DFT results

* α-cristobalite SiO2(101) surface with 4.9 single silanol groups per nm², surface O atom (bonded to H and Si, and to Hf of the adsorbate; level with the adsorbate-free surface's top heavy atom) beside the adsorbed product of the step O-Hf(NEtMe)3* → O-Hf(NEtMe)(NMeCHMe)* + HNEtMe (earlier: Hf(NEtMe)4 binds at O-H and loses NEtMe as HNEtMe), adsorption density 0.61 nm⁻²: r2SCAN ΔSCF on r2SCAN+rVV10 geometries (remark: its lab check passed, but had no case like this; the product may have lower forms) O 1s binding energy (referenced to the vacuum level of the adsorbate-free surface, calibrated to one measured line) 539.68 eV, ΔBE(O 1s) vs. the substrate peak 1.71 eV, initial-state term of ΔEB(O 1s) relative to the substrate line 1.59 eV, core-hole screening contribution to the O 1s BE shift relative to the substrate signal 0.12 eV